## LuGa₃(101̄0) surface (space group P6₃/mmc)
r2SCAN results
γ_surf: 1.07 J/m^2

## La₃Cu₃Sb₄ (space group I4̄3d), temperature: 300, bands: hse06, carriers: electrons, doping: 19
phonons at Γ and the response to a field (r2SCAN) results
ε_static as supplied to AMSET: 27.5
effective energy of the polar optical phonons: 17 meV

## Lu₂Cu₃Zn₈Al₆ (space group R3̄m)
r2SCAN results
r2SCAN resistivity of a square wire of width 8 nm at 300 K: 31.3 micro-ohm cm

## BaAg2SnTe4 (space group I222)
r2SCAN results
ΔHf: -0.66 eV per atom

## Pd₅GeSb(1 0 2) surface (space group P4/mmm)
r2SCAN+rVV10 results
E_vac − EF: 4.74 eV

## HoNbO₃ (space group P2₁)
r2SCAN+U results
bulk modulus B0: 181 GPa

## CdZn₂Sb₃ (space group P2₁/c), temperature: 600, bands: hse06, carriers: holes, doping: 19
AMSET without the carriers' screening of phonons (r2SCAN's bands fitted to HSE06's, with spin-orbit coupling) results
hole mobility at 600 K (AMSET): 144 cm² V⁻¹ s⁻¹
AMSET hole mobility along the second-best axis at 600 K: 69 cm² V⁻¹ s⁻¹
relative contribution of polar optical phonons to hole scattering in the pure crystal at 600 K: 94 %
polar optical phonon scattering rate of holes in the pure crystal at 600 K: 33.5 per ps
AMSET-calculated mobility at 600 K for a hole concentration of 10¹⁹ cm⁻³: 115 cm² V⁻¹ s⁻¹
p-type conductivity at p = 10¹⁹ cm⁻³ and 600 K (AMSET): 185 S/cm

## GaGe4As (space group P3m1)
r2SCAN results
density: 5.26 g/cm3
formation energy with respect to competing phases: 29 meV per atom
cohesion energy: 3.66 eV per atom

## PrTiN₂ (space group Pmmn)
r2SCAN results
bulk modulus B0: 177 GPa

## HgCd₃Se₄ (space group P6₃mc)
Boltzmann equation in r2SCAN+rVV10 results
off-diagonal share of the lattice thermal conductivity at 300 K from r2SCAN Boltzmann transport: 10.77 %
lattice thermal conductivity anisotropy ratio κ_max/κ_min at 300 K (BTE, r2SCAN): 1.21
smallest eigenvalue of the κL tensor at 300 K (r2SCAN-BTE): 1.10 W/mK
mean phonon Γ/ω (r2SCAN+vdW, 300 K): 3.1 %
Tr(κL)/3 at 300 K from DFT (r2SCAN) and the Boltzmann transport equation: 1.18 W/mK

## GaAl₂F₇ (space group Pmc2₁)
HSE06 results
calculated direct gap Eg^dir: 1.66 eV

## RbZnIn₂P₃ (space group Ama2)
r2SCAN results
modulus of elasticity in shear: 20 GPa
Young modulus: 52 GPa